Computed values

Within r2SCAN+rVV10, cubic Ga₄CuCo₃ [Im3̄m] is found to have a largest site-resolved magnetic moment of 0.85 μB, a saturation magnetic polarisation Js of 0.28 T, a modulus of the electron spin polarization P(EF) of 8 % and an energy gain of the FM state over the most stable alternative spin configuration of 11 meV per magnetic atom. triclinic Al₇InMn₃SrTe₁₆ [P1] was studied in r²SCAN, where its largest site-resolved magnetic moment equals 4.41 μB, its saturation magnetic polarisation Js equals 0.00 T and its energy gain of the FM state over the most stable alternative spin configuration equals -5 meV per magnetic atom. Ti3CoNi2Ga3 [P-62c] was studied in r²SCAN, where its largest site-resolved magnetic moment equals 0.99 μB, its saturation magnetic polarisation Js equals 0.00 T, its modulus of the electron spin polarization P(EF) equals 0.00 % and its energy gain of the FM state over the most stable alternative spin configuration equals -19.6 meV per magnetic atom. triclinic Ca₃V₁₂O₃₂B [P1] was studied in HSE (remark: the magnetic order is undecided), where its largest site-resolved magnetic moment equals 1.46 μB, its saturation magnetic polarisation Js equals 0.09 T and its energy gain of the FM state over the most stable alternative spin configuration equals 0.3 meV per magnetic atom. orthorhombic Ga₂Fe₃Mn₃ [Pmmm] was studied in r²SCAN, where its largest site-resolved magnetic moment equals 3.41 μB, its saturation magnetic polarisation Js equals 0.00 T, its modulus of the electron spin polarization P(EF) equals 0.00 % and its energy gain of the FM state over the most stable alternative spin configuration equals -14 meV per magnetic atom. Within r²SCAN, tetragonal Ir₄Mn₅NaAs [P4/nmm] is found to have a largest site-resolved magnetic moment of 3.53 μB, a saturation magnetic polarisation Js of 0.00 T, a modulus of the electron spin polarization P(EF) of 0.00 % and an energy gain of the FM state over the most stable alternative spin configuration of -249 meV per magnetic atom. Within r²SCAN, tetragonal Be₄Ni₅Te [P4/nmm] (remark: the magnetic order is undecided) is found to have a largest site-resolved magnetic moment of 0.13 μB, a saturation magnetic polarisation Js of 0.02 T, a modulus of the electron spin polarization P(EF) of 1 % and an energy gain of the FM state over the most stable alternative spin configuration of -1 meV per magnetic atom. Within r²SCAN, tetragonal SnW₁₃V₃As [I4mm] (remark: the magnetic order is undecided) is found to have a largest site-resolved magnetic moment of 1.02 μB, a saturation magnetic polarisation Js of 0.06 T, a modulus of the electron spin polarization P(EF) of 8 % and an energy gain of the FM state over the most stable alternative spin configuration of 0.0 meV per magnetic atom. orthorhombic Nb₄TaGaO₁₂ [Cmmm] was studied in r²SCAN (remark: the magnetic order is undecided), where its largest site-resolved magnetic moment equals 0.38 μB, its saturation magnetic polarisation Js equals 0.11 T, its modulus of the electron spin polarization P(EF) equals 94 % and its energy gain of the FM state over the most stable alternative spin configuration equals -0.4 meV per magnetic atom. Within r²SCAN, tetragonal Al₃₂Co₁₅Zr₁₂ [P4/mmm] is found to have a largest site-resolved magnetic moment of 1.12 μB, a saturation magnetic polarisation Js of 0.12 T and a modulus of the electron spin polarization P(EF) of 34 %. Within r2SCAN+rVV10, cubic Zn₃Mg₁₂CuTe₁₆ [I4̄3m] is found to have a largest site-resolved magnetic moment of 0.23 μB, a saturation magnetic polarisation Js of 0.01 T and a modulus of the electron spin polarization P(EF) of 57 %. Within r²SCAN, RuSi64 [P-43m] is found to have a largest site-resolved magnetic moment of 0.92 μB, a saturation magnetic polarisation Js of 0.00 T and an energy gain of the FM state over the most stable alternative spin configuration of -11 meV per magnetic atom. Within r²SCAN, tetragonal AgZr₄Se₂ [I4/mmm] (remark: the magnetic order is undecided) is found to have a largest site-resolved magnetic moment of 0.08 μB, a saturation magnetic polarisation Js of 0.03 T, a modulus of the electron spin polarization P(EF) of 16 % and an energy gain of the FM state over the most stable alternative spin configuration of 3 meV per magnetic atom. rhombohedral Ga₂Sc₃Fe₂O₁₀ [R3̄m] was studied in r²SCAN (remark: the magnetic order is undecided), where its largest site-resolved magnetic moment equals 3.46 μB and its saturation magnetic polarisation Js equals 0.00 T. Within r²SCAN, triclinic Nb₃Sc₆C₈ [P1̄] is found to have a largest site-resolved magnetic moment of 0.04 μB, a saturation magnetic polarisation Js of 0.05 T and a modulus of the electron spin polarization P(EF) of 12 %. Zn12TiS13 [I-4] was studied in HSE (remark: the magnetic order is undecided), where its largest site-resolved magnetic moment equals 1.45 μB and its saturation magnetic polarisation Js equals 0.00 T.